Calculated properties

Within PBEsol, KRbCoF6 in F-43m (remark: doubtful) is found to have an excess enthalpy over a mechanical mixture of Fm-3m Rb2CoF6 and Fm-3m K2CoF6 of 3.844 meV/atom.